{"compound": "tetragonal Co2Ni intermetallic", "space_group": "I4/mmm", "system": "(110) face, 8.6 Å film", "method": "AM05", "remark": "doubtful: it includes the strain energy of another functional's geometry", "surface formation energy [J/m2]": 3.12}
{"compound": "tetragonal zinc orthosilicate(101) surface", "space_group": "I-42m", "system": "12.1 Å film", "method": "rigid-ion Morse (force field)", "surface formation energy [J/m2]": 0.94}
{"compound": "CsCaMnCl6", "space_group": "C2", "system": "(100) surface, 3.5 Å film", "method": "PBEsol+SOC", "remark": "doubtful: it includes the strain energy of another functional's geometry", "surface formation energy [J/m2]": 0.15}
{"compound": "monoclinic calcium hafnium oxide Ca2Hf3O8(100) surface", "space_group": "C2/m", "system": "5.2 Å film", "method": "LDA", "remark": "doubtful: it includes the strain energy of another functional's geometry", "surface formation energy [J/m2]": 0.85}
{"compound": "tetragonal Rb2SiH5F(100) surface", "space_group": "I4mm", "system": "11.4 Å film", "method": "LDA", "remark": "doubtful: it includes the strain energy of another functional's geometry", "surface formation energy [J/m2]": 0.25}
{"compound": "La2PdGe2", "space_group": "C2/m", "system": "(010) surface, 4.4 Å film", "method": "PBEsol", "surface formation energy [J/m2]": 1.17}
{"compound": "orthorhombic LaZr2Sn intermetallic", "space_group": "Cmcm", "system": "(001) face, 4.4 Å film", "method": "HSE06", "remark": "doubtful: it includes the strain energy of another functional's geometry", "surface formation energy [J/m2]": 1.31}
{"compound": "orthorhombic HfGeSi2O8(100) surface", "space_group": "Cmm2", "system": "9.2 Å film", "method": "TM", "remark": "doubtful: it includes the strain energy of another functional's geometry", "surface formation energy [J/m2]": 1.27}
{"compound": "monoclinic cobalt nickel telluride CoNiTe4(010) surface", "space_group": "C2/m", "system": "3.8 Å film", "method": "PBEsol", "surface formation energy [J/m2]": 0.63}
{"compound": "rhombohedral Fe3Ga2 intermetallic", "space_group": "R-3m", "system": "(10-11) face, 6.7 Å film", "method": "PET-OMat-S (machine-learned potential)", "surface formation energy [J/m2]": 1.55}
{"compound": "Ta2Mo5", "space_group": "I4/mmm", "system": "(001) surface, 11.1 Å film", "method": "SOGGA", "remark": "doubtful: it includes the strain energy of another functional's geometry", "surface formation energy [J/m2]": 4.23}
{"compound": "trigonal rubidium potassium silver telluride RbKAg2Te2(11-20) surface", "space_group": "P-3m1", "system": "11.8 Å film", "method": "r2SCAN", "surface formation energy [J/m2]": 0.35}